Simulation summary

According to DD-PBE0 on HSE06 geometries, a Ga_As-Si_As pair in GaAs (charge 0, spin 1/2, about C1 symmetry, nucleus: As with 4 Ga at 2.45 to 2.47 Å, 4.01 Å from the atom with the most spin) (remark: sensitive to the k-mesh) has an eQV_zz/h at the ⁷⁵As nucleus of -27.8 MHz and a spin-up minus spin-down electron count in the atom's Voronoi cell of 0.061 electrons.